DFT results

At the r2SCAN+rVV10 with HSE06 band edges level, rhombohedral NaTmS2 (10-14) on half-Heusler ThNiSn (110) (remark: 4f levels left out) shows a valence-band offset (NaTmS2 minus ThNiSn) of -2.35 eV and a conduction-band offset (NaTmS2 minus ThNiSn) of 0.58 eV.

According to r2SCAN+rVV10 with HSE06 band edges, hexagonal InGaO3 (0001) on orthorhombic disilicon dinitride oxide (100) has a valence-band offset (InGaO3 minus Si2N2O) of -1.38 eV and a conduction-band offset (InGaO3 minus Si2N2O) of -4.73 eV.